Computed values

Within GGA-PBE, Ni substituting for Ag in Ag (Fm-3m) (1 in 27) is found to have an a-axis length of 4.125 Å, a mean distance between the dopant and its 12 nearest neighbours of 2.871 Å and a relative variation of the volume per atom of -1.578 %.

A F-for-O substitution (next to 1 Si) in SnSiO4 (Cmmm, No. 65) (doped at 1 in 16, biaxially strained by +0.8% in the (001) plane (tetragonal {001})) was studied in GGA-PBEsol, where its a-axis length equals 6.329 Å, its unit-cell parameter b equals 6.487 Å, its lattice parameter c equals 2.977 Å, its average distance from the dopant site to its nearest neighbor equals 1.751 Å and its relative variation of the volume per atom equals 1.260 %.